First-principles data

compound, symmetry, system, functional, remark, result
crystalline MgCl2, R-3m, etch reaction MgCl2(s) + 2 PF3(g) → MgCl2(PF3)2(g), rev-vdW-DF2//r²SCAN+rVV10, only r2SCAN+rVV10 has a lab check's verdict, energy change of the overall reaction per etched atom 1.95 eV
HfZrO4, Pc, "C on O's site next to Si on Hf's site, polar orthorhombic phase, Hf and Zr in alternate (001) planes, charge -1, spin 1/2, on the O site with 2 Hf and 2 Zr at a mean 2.19 Å, about C1 symmetry, nucleus: O with 2 Hf at 2.07 to 2.12 Å and 1 Zr at 2.14 Å, 4.39 Å from the atom with the most spin", HSE06 hybrid DFT, this charge is never the stable one, ¹⁷O A-tensor eigenvalue of smallest magnitude -6.58 MHz; ¹⁷O A-tensor eigenvalue of intermediate magnitude -6.61 MHz; principal component of A(¹⁷O) with the largest absolute value -13.4 MHz; core contribution to the ¹⁷O Fermi contact term 1.73 MHz
a-SiO2 (4.1 OH/nm²), -, "C atom (in a molecule with no bond to the surface; bonded to 3 H and Si; one of 3 alike) of intact adsorbed trimethyl(pyrrolidino)silane, surface concentration Γ = 0.69 nm⁻²", PBEsol ΔSCF on r²SCAN+rVV10 geometries, "not checked against measurements; one small patch, and a learned potential made the glass; the surface is metastable, as it has a lower form; at best metastable, as a reacted form is lower", core-level C 1s binding-energy shift (relative to C bonded to 3 H and Si in gaseous SiMe3(NC4H8)) 0.43 eV
2H-MoS2, P63/mmc, "Cl on S's site next to N on S's site, 2H polytype, at the measured lattice, charge 0, C3v symmetry", RPBE, -, ⟨d(N–Mo)⟩ over 3 Mo neighbors of the defect N 2.004 Å